Calculated properties

Compound  System  Theory  Remark  Lowest frequency of resonant phonon scattering, identified from phase shifts, sharp or broad [THz]
4H-SiC  H_C, 4H structure, H off-center at the quasicubic C site, in the +1 charge state  r²SCAN + T-matrix  not checked against measurements; the defect's scattering is probably a little low; a charged defect's resonance can depend on the cell's size  3.8